Simulation summary

gaseous Nb(NtBu)H2, name: (tert-butylimido)dihydridoniobium; ωB97M-V//ωB97X-D3(BJ); E(anion//anion) − E(anion//neutral): -0.51 eV
gaseous TiCpH, name: (cyclopentadienyl)hydridotitanium; ωB97M-V//ωB97X-D3(BJ) (remark: a ground state's spin is unsure; more diffuse functions might bind the anion more); E(anion//anion) − E(anion//neutral): -0.03 eV
gaseous IrClBr, name: bromochloroiridium; ωB97M-V//ωB97X-D3(BJ); E(anion//anion) − E(anion//neutral): -0.08 eV
gaseous ReS2, name: rhenium disulfide; ωB97M-V//ωB97X-D3(BJ); E(anion//anion) − E(anion//neutral): -0.10 eV
gaseous AsOF2, name: difluorooxoarsenic; ωB97M-V//ωB97X-D3(BJ); E(anion//anion) − E(anion//neutral): -0.35 eV
gaseous LaH, name: lanthanum monohydride; ωB97M-V//ωB97X-D3(BJ) (remark: spin-contaminated); E(anion//anion) − E(anion//neutral): -0.02 eV
gaseous ZrHCl2, name: dichlorohydridozirconium; ωB97M-V//ωB97X-D3(BJ) (remark: a ground state's spin is unsure; spin-contaminated); E(anion//anion) − E(anion//neutral): -0.18 eV
gaseous Ta(OH), name: hydroxotantalum; ωB97M-V//ωB97X-D3(BJ); E(anion//anion) − E(anion//neutral): -0.27 eV
gaseous Ru(C2H4), name: (ethylene)ruthenium; ωB97M-V//ωB97X-D3(BJ) (remark: spin-contaminated); E(anion//anion) − E(anion//neutral): 0.00 eV
gaseous TiCl2(OtBu), name: (tert-butoxo)dichlorotitanium; ωB97M-V//ωB97X-D3(BJ) (remark: spin-contaminated); E(anion//anion) − E(anion//neutral): -0.43 eV
gaseous NbO2, name: niobium dioxide; ωB97M-V//ωB97X-D3(BJ) (remark: spin-contaminated); E(anion//anion) − E(anion//neutral): -0.04 eV
gaseous IrHCl, name: chlorohydridoiridium; ωB97M-V//ωB97X-D3(BJ) (remark: not a one-electron transition, so may not be a spectrum's first strong band); E(anion//anion) − E(anion//neutral): -0.79 eV
gaseous TaCl4(NEt2), name: tetrachloro(diethylamido)tantalum; ωB97M-V//ωB97X-D3(BJ); E(anion//anion) − E(anion//neutral): -0.32 eV
gaseous TiF4(OH2), name: aquatetrafluorotitanium; ωB97M-V//ωB97X-D3(BJ); anion total energy change from the neutral's equilibrium geometry to its own (a weakly bound complex of fragments): -1.32 eV
gaseous RhF2(OH), name: difluoro(hydroxo)rhodium; ωB97M-V//ωB97X-D3(BJ); E(anion//anion) − E(anion//neutral): -0.59 eV
gaseous FeF2(CO), name: carbonyldifluoroiron; ωB97M-V//ωB97X-D3(BJ) (remark: spin-contaminated); E(anion//anion) − E(anion//neutral): -0.79 eV
gaseous RuCl, name: ruthenium monochloride; ωB97M-V//ωB97X-D3(BJ) (remark: not a one-electron transition, so may not be a spectrum's first strong band); E(anion//anion) − E(anion//neutral): -0.07 eV
gaseous TiCl(NH3), name: amminechlorotitanium; ωB97M-V//ωB97X-D3(BJ) (remark: a ground state's spin is unsure; spin-contaminated); E(anion//anion) − E(anion//neutral): -0.03 eV
gaseous MoOCl(NEt2), name: chloro(diethylamido)oxomolybdenum; ωB97M-V//ωB97X-D3(BJ) (remark: a ground state's spin is unsure); E(anion//anion) − E(anion//neutral): -0.27 eV
gaseous CoHF, name: fluorohydridocobalt; ωB97M-V//ωB97X-D3(BJ); E(anion//anion) − E(anion//neutral): -0.03 eV
gaseous WF5(NHtBu), name: (tert-butylamido)pentafluorotungsten; ωB97M-V//ωB97X-D3(BJ); E(anion//anion) − E(anion//neutral): -0.43 eV
gaseous W(CO)(N2), name: carbonyl(dinitrogen)tungsten; ωB97M-V//ωB97X-D3(BJ) (remark: a ground state's spin is unsure; spin-contaminated; lacks the spin-orbit correction; not a one-electron transition, so may not be a spectrum's first strong band); E(anion//anion) − E(anion//neutral): -0.28 eV
gaseous TiCl(NMe2)2, name: chlorobis(dimethylamido)titanium; ωB97M-V//ωB97X-D3(BJ) (remark: a ground state's spin is unsure; spin-contaminated); E(anion//anion) − E(anion//neutral): -0.36 eV
gaseous TiEtCl, name: chloro(ethyl)titanium; ωB97M-V//ωB97X-D3(BJ) (remark: a ground state's spin is unsure); anion energy change on relaxation from the neutral geometry (with rearrangement): -0.05 eV